Calculated properties

At the rev-vdW-DF2//r2SCAN+rVV10 level, the reaction HfCp(NMe2)3 → C11H22HfN3* + H* (by C-H scission; HfCp(NMe2)3 = (cyclopentadienyl)tris(dimethylamido)hafnium) at a full inhibitor layer of aniline (bound by aniline → C6H6N* + ½ H2; 2.0 per nm²), less one molecule per cell, on bare W(110) (1.48 nm² cell) (remark: not checked against measurements; an unconfirmed saddle) shows a TS energy relative to separated reactants of -1.22 eV, an E_TS − E_IS, with the adsorbed state as initial state (IS) of 0.71 eV and a ΔE_TS = E_TS(with inhibitor) − E_TS(without inhibitor), best site on each surface of 1.45 eV.
According to rev-vdW-DF2//r2SCAN+rVV10, the reaction Ru(tmm)(CO)3 → Ru(tmm)(CO)2* + CO (Ru(tmm)(CO)3 = tricarbonyl(trimethylenemethane)ruthenium) at a full inhibitor layer of aniline (bound by aniline + OH* → C6H6N* + H2O; 4.2 per nm²) on Cu2O(100) with 5.6 bridging OH/nm² (model of native copper oxide) (in-plane cell area 1.43 nm²) (remark: not checked against measurements; from a constrained structure, not a true saddle) has a TS energy relative to separated reactants of 3.93 eV, an E_TS − E_IS, with the adsorbed state as initial state (IS) of 4.36 eV and a ΔE_TS = E_TS(with inhibitor) − E_TS(without inhibitor), best site on each surface of 3.01 eV.
According to r2SCAN+rVV10, the reaction Hf(OtBu)4 → Hf(OtBu)3* + OtBu* (Hf(OtBu)4 = tetrakis(tert-butoxo)hafnium) at a full inhibitor layer of acetylacetone (enol) (bound by Hacac → C5H7O2* + ½ H2; 2.5 per nm²) on bare Ru(0001) (1.57 nm² cell) (remark: not checked against measurements; an unconfirmed saddle; the inhibitors move aside, over an unknown barrier) has a TS energy relative to separated reactants of 1.04 eV, an E_TS − E_IS, with the adsorbed state as initial state (IS) of 2.25 eV and a ΔE_TS = E_TS(with inhibitor) − E_TS(without inhibitor), best site on each surface of 3.48 eV.
At the rev-vdW-DF2//r2SCAN+rVV10 level, the reaction HfCp(NMe2)3 → Hf(C5H5)(NMe2)2* + NMe2* (HfCp(NMe2)3 = (cyclopentadienyl)tris(dimethylamido)hafnium) at a full inhibitor layer of ethanol (bound by EtOH → C2H5O* + ½ H2; 4.7 per nm²), less one molecule per cell, on bare Cu(111) surface (in-plane cell area 1.48 nm²) (remark: not checked against measurements; an unconfirmed saddle; includes a rearrangement of the surface; the inhibitors move aside, over an unknown barrier) shows a TS energy relative to separated reactants of -0.24 eV, an E_TS − E_IS, with the adsorbed state as initial state (IS) of 0.46 eV and a ΔE_TS = E_TS(with inhibitor) − E_TS(without inhibitor), best site on each surface of -0.05 eV.
At the r2SCAN+rVV10 level, the reaction Ru(EtCp)* + H2 → RuH(EtCp)* + H* (with that H on an atom that held the fragment) on a-HfO2 (6.7 OH/nm²) after the reaction O-H* + Ru(EtCp)2 → O-Ru(EtCp)* + EtCpH (in-plane cell area 1.19 nm²) (remark: not checked against measurements; one patch of a glass that a learned potential made; the reference surface relaxed to a lower form) shows a TS energy relative to separated reactants of 0.48 eV and an E(adsorbed products) − E(separated reactants) of 0.44 eV.
According to rev-vdW-DF2//r2SCAN+rVV10, the reaction [C5H7O2]* + Hf(NEtMe)4 → NEtMe* + [C5H7O2]Hf(NEtMe)3 (Hf(NEtMe)4 = tetrakis(ethylmethylamido)hafnium) at a full inhibitor layer of acetylacetone (enol) (bound by Hacac + NH2* → C5H7O2* + NH3; 3.4 per nm²), less one molecule per cell, on amorphous Si3N4 with 4.3 NH2 and 4.3 NH per nm² (1.16 nm² cell) (remark: not checked against measurements; from a constrained structure, not a true saddle; its edge-sharing tetrahedra may be unusually reactive; one patch of a glass that a learned potential made; the slab has a lower form) has a TS energy relative to separated reactants of 3.02 eV.
According to rev-vdW-DF2//r2SCAN+rVV10, the reaction O-[C4H12NSi]* + MoO2Br2 → O-MoOBr2(O[C4H12NSi])* at a full inhibitor layer of bis(dimethylamino)dimethylsilane (bound by SiMe2(NMe2)2 + H* → SiC4H12N* + C2H7N; 2.1 per nm²) on amorphous SiO2 with 4.1 OH per nm² (1.45 nm² cell) (remark: not checked against measurements; one patch of a glass that a learned potential made; the slab has a lower form) has a TS energy relative to separated reactants of 1.13 eV, an E_TS − E_IS, with the adsorbed state as initial state (IS) of 1.84 eV and an E(adsorbed products) − E(separated reactants) of -0.10 eV.
According to rev-vdW-DF2//r2SCAN+rVV10, the reaction MoO2Cl2 → MoO2Cl* + Cl* on bare CoSi2(111) slab with a Si-Co-Si top trilayer (in-plane cell area 1.10 nm²) (remark: r2SCAN+rVV10 missed its lab check on barriers; a higher saddle may lie on the way; other bonds change too) has a TS energy relative to separated reactants of -2.55 eV.
At the rev-vdW-DF2 on r2SCAN+rVV10 geometries level, the reaction B-O + HCl → B-Cl + H-O of one molecule with one B-O bond in borophosphosilicate glass with three B and two P to 14 Si (modelled as Si28B6P4O75) (at one 1.38 Å bond picked as typical, with the attacked B bonded to 3 O, and the leaving O to 1 B and 1 P at an angle of 142° to the bond) (remark: barely checked against measurements; the glass is a bond-switching model; probably about 0.2 eV too low, to judge by coupled cluster on molecules) shows a transition-state energy relative to the gas-phase molecule and pristine glass of 1.47 eV and a ΔE‡ relative to the molecule's lowest minimum beside the bond of 1.60 eV.
According to optB88-vdW//r2SCAN+rVV10, the reaction O-H* + Ru(EtCp)2 → O-Ru(EtCp)* + EtCpH (Ru(EtCp)2 = bis(ethylcyclopentadienyl)ruthenium) at a full inhibitor layer of bis(dimethylamino)dimethylsilane (bound by SiMe2(NMe2)2 + H* → SiC4H12N* + C2H7N; 2.3 per nm²), less one molecule per cell, on hydroxylated (-111) surface of monoclinic ZrO2, with 4.5 bridging OH groups per nm² (in-plane cell area 1.33 nm²) (remark: not checked against measurements) has a TS energy relative to separated reactants of 1.20 eV, an E_TS − E_IS, with the adsorbed state as initial state (IS) of 2.60 eV, a ΔE_TS = E_TS(with inhibitor) − E_TS(without inhibitor), best site on each surface of 0.67 eV, an E(adsorbed products) − E(separated reactants) of 0.28 eV and a reaction energy including product desorption, relative to the separated reactants of 0.58 eV.
At the HSE06-D3(BJ)//r2SCAN+rVV10 level, the reaction O-H* + MoCl5 → O-MoCl4* + HCl at a full inhibitor layer of butylphosphonic acid (bound by BuPO3H2 + OH* → PC4H10O3* + H2O; 5.4 per nm²), less one molecule per cell, on non-crystalline Al2O3 with 7.2 surface OH groups per square nanometer (in-plane cell area 1.11 nm²) (remark: not checked against measurements; from a constrained structure, not a true saddle; one patch of a glass that a learned potential made; the reference layer relaxed to a lower form; the slab has a lower form; the true top may be higher) shows a TS energy relative to separated reactants of 1.28 eV, an E_TS − E_IS, with the adsorbed state as initial state (IS) of 2.85 eV and a ΔE_TS = E_TS(with inhibitor) − E_TS(without inhibitor), best site on each surface of 2.72 eV.
According to rev-vdW-DF2//r2SCAN+rVV10, the reaction [C6H5N]H* + AlEt3 → [C6H5N]AlEt2* + C2H6 (AlEt3 = triethylaluminium) at a full inhibitor layer of aniline (bound by aniline → C6H6N* + ½ H2; 2.6 per nm²) on bare Mo(110) (1.54 nm² cell) (remark: not checked against measurements) has a TS energy relative to separated reactants of 0.21 eV, an E_TS − E_IS, with the adsorbed state as initial state (IS) of 1.12 eV, an E(adsorbed products) − E(separated reactants) of -1.32 eV and a reaction energy including product desorption, relative to the separated reactants of -1.07 eV.
At the rev-vdW-DF2 on r2SCAN+rVV10 geometries level, the reaction Si-F + HF → Si-F + HF of one molecule with one Si-F bond in fluorosilicate glass (SiOF) with 7% F (modelled as Si36F8O68) (at one 1.58 Å bond picked for a low transition state, with the attacked Si bonded to F at 1.58, O at 1.60, O at 1.61 and O at 1.61 Å, and the leaving F to Si at 1.58 Å, the 2nd of 2 such) (remark: barely checked against measurements; the glass is a bond-switching model; probably about 0.2 eV too low, to judge by coupled cluster on molecules) shows a transition-state energy relative to the gas-phase molecule and pristine glass of 1.03 eV and a ΔE‡ relative to the molecule's lowest minimum beside the bond of 1.41 eV.
According to r2SCAN on r2SCAN+rVV10 geometries, the reaction Si-H + HBr → Si-Br + H2 of one molecule with one Si-H bond in amorphous silicon nitride with 20 at.% incorporated H (SiN:H, simulated as Si44N62H26) (at one 1.48 Å Si–H bond selected for a low product energy, attacked Si coordinated by 1 H and 3 N, leaving H by 1 Si) (remark: barely checked against measurements; the glass is a bond-switching model; probably about 0.2 eV too low, to judge by coupled cluster on molecules) has a transition-state energy relative to the gas-phase molecule and pristine glass of 1.24 eV and a ΔE‡ relative to the molecule's lowest minimum beside the bond of 1.63 eV.
According to rev-vdW-DF2//r2SCAN+rVV10, the reaction MoO2Cl2 → MoO2Cl* + Cl* at a full inhibitor layer of 3-hexyne (bound by hexyne → C6H9* + H*; 2.6 per nm²), less one molecule per cell, on clean (001) surface of C54-type TiSi2 (in-plane cell area 1.57 nm²) (remark: not checked against measurements; its electronic state is in doubt; the slab has a lower form) has a TS energy relative to separated reactants of -3.18 eV, an E_TS − E_IS, with the adsorbed state as initial state (IS) of 1.22 eV and an E(adsorbed products) − E(separated reactants) of -3.44 eV.
At the HSE06-D3(BJ)//r2SCAN+rVV10 level, the reaction O-[C3H9Si]* + Ru(EtCp)2 → O-Ru(EtCp)* + [C3H9Si]EtCp (Ru(EtCp)2 = bis(ethylcyclopentadienyl)ruthenium) at a full inhibitor layer of (dimethylamino)trimethylsilane (bound by SiMe3(NMe2) + H* → SiC3H9* + C2H7N; 2.7 per nm²), less one molecule per cell, on amorphous WO3 with 4.1 × 10¹⁴ OH/cm² (model of W native oxide) (in-plane cell area 1.46 nm²) (remark: not checked against measurements; from a constrained structure, not a true saddle; one patch of a glass that a learned potential made) shows a TS energy relative to separated reactants of 4.92 eV and an E_TS − E_IS, with the adsorbed state as initial state (IS) of 5.94 eV.
According to rev-vdW-DF2//r2SCAN+rVV10, the reaction HfCl4 → HfCl4* (between the inhibitors) at a full inhibitor layer of trimethoxy(propyl)silane (bound by Si(nPr)(OMe)3 + H* → SiC5H13O2* + CH4O; 2.0 per nm²) on non-crystalline TiO2 with 4.1 surface OH groups per square nanometer (in-plane cell area 1.46 nm²) (remark: not checked against measurements; one patch of a glass that a learned potential made; the top may be a constrained point on the way into the layer) has a TS energy relative to separated reactants of -0.30 eV and an E_TS − E_IS, with the adsorbed state as initial state (IS) of 0.92 eV.
According to optB88-vdW//r2SCAN+rVV10, the reaction [C6H5N]H* + TiCl4 → [C6H5N]TiCl3* + HCl at a full inhibitor layer of aniline (bound by aniline → C6H6N* + ½ H2; 4.5 per nm²), less one molecule per cell, on bare TiN(100) (1.78 nm² cell) (remark: not checked against measurements; a lower path may exist; the top may be a constrained point on the way into the layer) has a TS energy relative to separated reactants of -0.26 eV.
According to HSE06-D3(BJ)//r2SCAN+rVV10, the reaction [C4H9S]* + Hf(NMe2)4 → NMe2* + [C4H9S]Hf(NMe2)3 (Hf(NMe2)4 = tetrakis(dimethylamido)hafnium) at a full inhibitor layer of butanethiol (bound by BuSH + OH* → C4H9S* + H2O; 5.7 per nm²), less one molecule per cell, on wurtzite CoO(0001) with 5.7 bridging OH per nm² (a model of cobalt's native oxide) (1.40 nm² cell) (remark: not checked against measurements; from a constrained structure, not a true saddle) has a TS energy relative to separated reactants of 4.59 eV and an E_TS − E_IS, with the adsorbed state as initial state (IS) of 5.17 eV.
At the HSE06-D3(BJ)//r2SCAN+rVV10 level, the reaction NH3(g) → NH2* + H* (dissociative adsorption; NH2 goes to the Ga atom and H to the N atom) at two bonded surface atoms (bare Ga and bare N) on clean Al0.25Ga0.75N(10-10) (1.29 nm² cell) (remark: r2SCAN+rVV10 missed its lab check on barriers; one random arrangement of the alloy) shows a transition state energy with respect to the isolated reactants of -0.82 eV and a reverse reaction barrier of 1.34 eV.
According to r2SCAN on r2SCAN+rVV10 geometries, the reaction Si-CH3 + NH3 → Si-NH2 + CH4 of one molecule with one Si-CH3 bond in hydrogenated amorphous silicon carbide (SiC:H) with 42% H (modelled as Si40C44H60) (at one 1.88 Å bond picked as typical, with the attacked Si bonded to 4 C, and the leaving C to 3 H and 1 Si at angles of 106°, 108° and 120° to the bond) (remark: barely checked against measurements; the glass is a bond-switching model; probably about 0.2 eV too low, to judge by coupled cluster on molecules) has a transition-state energy relative to the gas-phase molecule and pristine glass of 2.80 eV and a ΔE‡ relative to the molecule's lowest minimum beside the bond of 2.57 eV.
According to r2SCAN on r2SCAN+rVV10 geometries, the reaction Si-O + H2O → Si-OH + H-O of one molecule with one Si-O bond in hydrogen-free silicon oxycarbide glass with 9 atomic percent carbon (simulated as Si42C10O64) (one representative site, d(Si–O) = 1.61 Å, ∠Si–O–Si = 129°, attacked Si bound to 4 O, leaving O to 2 Si) (remark: barely checked against measurements; the glass is a bond-switching model; probably about 0.2 eV too low, to judge by coupled cluster on molecules; the attacked bond doesn't fully break) has a transition-state energy relative to the gas-phase molecule and pristine glass of 1.47 eV and a ΔE‡ relative to the molecule's lowest minimum beside the bond of 1.79 eV.
According to PBE0-D3(BJ) on r2SCAN+rVV10 geometries, the reaction Al-O + NH3 → Al-NH2 + H-O of one molecule with one Al-O bond in Zr2Al2O7 in the amorphous state (lowest among the bonds of this kind examined) (remark: barely checked against measurements; a learned potential made the glass; probably about 0.2 eV too low, to judge by coupled cluster on molecules; the search is unsure in glasses with a metal; the attacked bond doesn't fully break) has a transition-state energy relative to the gas-phase molecule and pristine glass of 0.86 eV.
According to r2SCAN+rVV10, the reaction O-H* + MoF6 → O-MoF5* + HF on non-crystalline Ta2O5 with 4.7 surface OH groups per square nanometer (in-plane cell area 1.27 nm²) (remark: this method missed its lab check on barriers; a lower path may exist; a proton moves first, over the path's highest saddle; one patch of a glass that a learned potential made; other bonds change too; the slab has a lower form) has a transition-state energy (relative to the separated reactants, after a proton's move) of -1.53 eV.